Computed values

We ran HSE06@PBE on Bi4Sb4SeS5Te6 (Pm) and found that its calculated band gap is 0.48 eV.